Simulation summary

HSE06-D3(BJ)//r2SCAN+rVV10 gives the reaction O-H* + InMe3 → O-InMe2* + CH4 (first ligand exchange) on monoclinic HfO₂(1̄11) with a hydroxylated surface: terminal OH 2.3 nm⁻², bridging OH 2.3 nm⁻², H₂O 2.3 nm⁻² (lateral cell area of 1.31 nm²) (remark: not checked against measurements) an overall reaction energy, from separated reactants to separated products of -2.23 eV, a pre-desorption reaction energy, from separated reactants to adsorbed products of -2.46 eV and a desorption energy of the gaseous product of 0.23 eV.
optB88-vdW//rev-vdW-DF2 predicts that the reaction CH3CH(CH3)NCCH3* → CH3C(CH3)NCCH3* + H* on Al-terminated NiAl(100) (remark: not checked against measurements) has an energy change of the surface reaction, each species adsorbed on its own of 0.31 eV.
RPBE//r2SCAN+rVV10 predicts that the etch step (*Ge)SiH3 → *GeH + SiH2(g) (SiH2 leaving) on (111)-oriented germanium in which every top surface atom carries one H atom (1.25 nm² slab model) (remark: r2SCAN+rVV10 missed its lab check on desorption) has a reaction energy for infinitely separated products of 2.57 eV.
HSE06-D3(BJ)//r2SCAN+rVV10 gives the reaction SnH2* → Sn* + H2(g) (elimination from an adsorbed fragment; the group's H leaves with one of its own H atoms) bridging the two atoms of one dimer (Si and Si) on clean Si(001)-(2×1) apart from the reaction site (lateral cell area of 2.36 nm²) (remark: not checked against measurements) a reaction energy ΔEr to the isolated products of 0.22 eV.
optB88-vdW//rev-vdW-DF2 gives the reaction Si2H6* → SiH3SiH2* + H* on Si-terminated NbSi2(10-12) precovered with 13.7 Si per nm² (1.53 nm² cell) (remark: not checked against measurements; the layer has a lower arrangement that the search missed) an energy change of the surface reaction, each species adsorbed on its own of -0.98 eV.
RPBE//rev-vdW-DF2 gives the reaction Al(hfac)(CH3)* → Al(hfac)* + CH3* on Al/Cu-terminated η2-CuAl(001) (axes b < c < a) (hfac: hexafluoroacetylacetonate) (remark: this method puts whole depositions too far uphill) an energy change of the surface reaction, each species adsorbed on its own of 0.68 eV.
r2SCAN+rVV10//rev-vdW-DF2 gives CH₄* → CH₃* + H* on Rh(100) (remark: not checked against measurements) an energy change of the surface reaction, each species adsorbed on its own of -0.27 eV.
r2SCAN+rVV10 predicts that the etch step (*P)2(*PH)GaCl → the surface without it + GaCl(g) (GaCl leaving; once the site has reacted with 1 HCl) on clean GaP(110) (A = 1.25 nm² per surface cell) (remark: not checked against measurements; it's only for a move to another site) has a ΔEr for forming the adsorbed products, before they desorb of 2.01 eV.
RPBE//rev-vdW-DF2 predicts that the reaction CH2N* → HCN* + H* on Al/Cu-terminated θ-CuAl2(101) (remark: not checked against measurements) has an energy change of the surface reaction, each species adsorbed on its own of 0.37 eV.
r2SCAN+rVV10//rev-vdW-DF2 gives the reaction CH2CHCO* + O* → CHCHCO* + OH* on Ni(111) (remark: not checked against measurements) an energy change of the surface reaction, each species adsorbed on its own of -0.16 eV.
PBE0-D3(BJ) on r2SCAN+rVV10 geometries predicts that the reaction Si-N + HCl → Si-Cl + H-N of one molecule with one Si-N bond in amorphous phase of Si₂N₂O (one scissile bond (1.87 Å) chosen for a low-lying product state, attacked Si centre bound to 1 O and 3 N, leaving-group N bound to 3 Si at 89° and 153° to the scissile bond) (remark: the same calculation in r2SCAN+rVV10 missed its lab check on reaction energies; a learned potential made the glass) has a reaction energy relative to the gas-phase molecule and the pristine glass (negative = exothermic) of -1.46 eV.
RPBE//rev-vdW-DF2 gives HCOOH* dissociation to COOH* + H* on O/Ru(101̄5) with 8.9 O atoms/nm² (lateral cell area: 1.35 nm²) (remark: not checked against measurements; the search may have missed a lower arrangement of the layer) an energy change of the surface reaction, each species adsorbed on its own of 0.61 eV.
HSE06-D3(BJ)//r2SCAN+rVV10 gives the reaction H* + H* → H2(g) (recombinative desorption) at two neighbouring rebonded atoms at a step's foot (Si-H and Ge-H) on 2×1-reconstructed Si(001) with rebonded SB steps, otherwise Cl-terminated (lateral cell area of 4.73 nm²) (remark: not checked against measurements) a reaction energy ΔEr to the isolated products of 2.05 eV, a reaction energy, final state = products on the surface before desorption of 1.97 eV and a desorption energy of the gaseous product of 0.09 eV.
optB88-vdW//rev-vdW-DF2 predicts that the reaction Mo(cyclo[C(CH2)CHCHCHCHCH])(PhMe)* → Mo(PhMe)* + cyclo[C(CH2)CHCHCHCHCH]* on Mo(110) precovered with 9.1 O per nm² (lateral cell area: 1.75 nm²) (remark: this method puts whole depositions too far uphill) has an energy change of the surface reaction, each species adsorbed on its own of -0.87 eV.
r2SCAN+rVV10 predicts that the reaction N-H* + N-Si(NH2)3* → (N)2Si(NH2)2* + NH3 (condensation; following N-H* + SiCl4 → N-SiCl3* + HCl and then N-SiCl3* + NH3 → N-SiCl2(NH2)* + HCl and then N-SiCl2(NH2)* + NH3 → N-SiCl(NH2)2* + HCl and then N-SiCl(NH2)2* + NH3 → N-Si(NH2)3* + HCl; the grafted Si is bonded to one NH of the surface) on β-Si3N4(0001) with 6.0 NH2 and 6.0 NH per nm² (1.50 nm² cell) (remark: not checked against measurements) has a ΔE_rxn (to separated products) of 0.57 eV.
rev-vdW-DF2 predicts that the loss of one H atom from adsorbed CHCCHC to the Al/Ru-terminated RuAl(110) surface, leaving CCHCC* and H* (remark: not checked against measurements) has an energy change of the surface reaction, each species adsorbed on its own of 0.03 eV.
rev-vdW-DF2//r2SCAN+rVV10 predicts that the etch step *OH + *OH → *O + H2O(g) (H2O forming from OH and a neighbouring OH; once the site has reacted with 2 HCl) on clean IrO₂(110) (A = 1.20 nm² per surface cell) (remark: not checked against measurements; other bonds change too; the initial surface may have a lower form) has a reaction energy with products at infinite separation, best site found of 2.33 eV.
r2SCAN+rVV10//rev-vdW-DF2 gives the reaction WO2(C2H5)Cl* + H* → WO2Cl* + C2H6* on W(110) (remark: this method puts whole depositions too far uphill) an energy change of the surface reaction, each species adsorbed on its own of 0.40 eV.
RPBE//rev-vdW-DF2 gives HI* → H* + I* on RhAl(110) (Al/Rh-terminated) with 4.9 I/nm² preadsorbed (lateral cell area: 1.01 nm²) (remark: not checked against measurements; an adsorbed state may be short-lived) an energy change of the surface reaction, each species adsorbed on its own of -0.77 eV.
RPBE//rev-vdW-DF2 gives SiBr₃N(CH₃)₂* → N(CH₃)₂* + SiBr₃* on the Mo/Si-terminated tetragonal MoSi₂(110) surface (remark: not checked against measurements; an adsorbate has partly split) an energy change of the surface reaction, each species adsorbed on its own of -0.12 eV.
PBE0-D3(BJ) on r2SCAN+rVV10 geometries predicts that the reaction Si-O + CH3OH → Si-OCH3 + H-O of one molecule with one Si-O bond in amorphous carbon-doped silicon oxide (SiCOH) with a methyl/Si molar ratio of unity (represented by Si₂₂C₂₂O₃₃H₆₆) (min. found across such bonds) (remark: the same calculation in r2SCAN+rVV10 missed its lab check on reaction energies; the glass is a bond-switching model) has a reaction energy relative to the gas-phase molecule and the pristine glass (negative = exothermic) of -0.37 eV.
r2SCAN on r2SCAN+rVV10 geometries gives the reaction Si-OH + H2S → Si-SH + H2O of one molecule with one Si-OH bond in amorphous SiO2 with one OH group to six Si (modelled as Si36O75H6) (at one 1.61 Å bond picked for a low transition state, with the attacked Si bonded to 4 O, and the leaving O to 1 H and 1 Si at an angle of 119° to the bond) (remark: the same calculation in r2SCAN+rVV10 missed its lab check on reaction energies; the glass is a bond-switching model) an overall reaction energy from the separated molecule and glass to the reacted glass and gaseous by-product (negative if exothermic) of 0.77 eV.
rev-vdW-DF2//r2SCAN+rVV10 gives the ligand transfer F* + SiCl4 → Cl* + SiFCl3, which hands Cl to a top Al atom (originally bonded to 5 F; already with 1 Cl in place of as many F) on α-AlF₃(011̄2) at its fivefold-coordinated site (A = 1.92 nm² per surface cell) (remark: not checked against measurements; other bonds change too; the ligand ends on another atom) a ΔE_rxn from the most strongly bound state found to the separated products of 0.88 eV.
RPBE//rev-vdW-DF2 predicts that the reaction Ir(CH2CHCH2)3* + O* → Ir(CH2CHCH2)2(CH2CHCH)* + OH* on Ir(100) (remark: this method puts whole depositions too far uphill) has an energy change of the surface reaction, each species adsorbed on its own of -2.76 eV.
ωB97M-V//r2SCAN+rVV10 predicts that the ligand transfer F* + PCl3 → Cl* + PFCl2, which hands Cl to a top Zn atom (originally bonded to 4 F and 1 O) on fluorinated wurtzite ZnO(101̄0) with 11.9 F/nm² (A = 1.34 nm² per surface cell) (remark: not checked against measurements; the product has a lower form; the surface is metastable, as it has a lower form) has a net reaction energy including product desorption, relative to the separated reactants of -0.08 eV and a product desorption energy of 0.58 eV.
r2SCAN+rVV10//rev-vdW-DF2 gives the reaction CH3* → CH2* + H* on Si/Ti-terminated Ti5Si3(0001) (remark: not checked against measurements; run without spin, with rev-vdW-DF2's change with spin added; the program warned about an electronic state) an energy change of the surface reaction, each species adsorbed on its own of -0.66 eV.
r2SCAN+rVV10 predicts that the etch step (*Br)2(*O)2(*OH)3YBr → the surface without it + YBr3(g) (YBr3 leaving; once the site has reacted with 3 HBr) on bare bixbyite Y2O3(111) (1.94 nm² cell) (remark: not checked against measurements) has an E_rxn to the isolated products of 5.87 eV.
r2SCAN+rVV10//rev-vdW-DF2 gives the loss of one H atom from adsorbed HCN to the Ni/Si-terminated NiSi(111) surface, leaving CN* and H* (remark: not checked against measurements) an energy change of the surface reaction, each species adsorbed on its own of 0.32 eV.
optB88-vdW//rev-vdW-DF2 gives the surface reaction SiHCl₃(ads) → SiHCl₂(ads) + Cl(ads) on Co/Si-terminated CoSi(100) with 13.7 Si adatoms per nm² (lateral cell area: 1.17 nm²) (remark: not checked against measurements) an energy change of the surface reaction, each species adsorbed on its own of -1.10 eV.
r2SCAN on r2SCAN+rVV10 geometries gives the reaction In-O + CH3OH → In-OCH3 + H-O of one molecule with one In-O bond in amorphous phase of In₂O₃ (for one 2.19 Å bond chosen as representative, with 6 O around the In under attack and 4 In around the leaving O, at 97°, 98° and 99° to the bond) (remark: the same calculation in r2SCAN+rVV10 missed its lab check on reaction energies; a learned potential made the glass; other bonds change too; the search is unsure in glasses with a metal; the molecule splits at another bond first; the attacked bond doesn't fully break) a reaction energy relative to the gas-phase molecule and the pristine glass (negative = exothermic) of 3.58 eV.
r2SCAN on r2SCAN+rVV10 geometries predicts that the reaction Si-O + HCl → Si-Cl + H-O of one molecule with one Si-O bond in amorphous phase of Zn₂SiO₄ (for cleavage of an individual 1.61 Å Si–O bond chosen for a low-lying transition state, target Si bearing 4 O, departing O shared by 1 Si and 2 Zn at 100° and 163° to that bond) (remark: the same calculation in r2SCAN+rVV10 missed its lab check on reaction energies; a learned potential made the glass; other bonds change too; the search is unsure in glasses with a metal; the molecule splits at another bond first) has a reaction energy relative to the gas-phase molecule and the pristine glass (negative = exothermic) of 1.05 eV.
optB88-vdW//rev-vdW-DF2 gives the reaction SiH2Cl2* → SiHCl2* + H* on Si-terminated TaSi2(10-12) precovered with 3.9 N(CH3)2 per nm² (1.53 nm² cell) (remark: not checked against measurements; an adsorbed state may be short-lived; it may split as it lands; the layer rearranges into a higher form than its reference, and a lower one may exist; the surface itself rearranges) an energy change of the surface reaction, each species adsorbed on its own of -0.11 eV.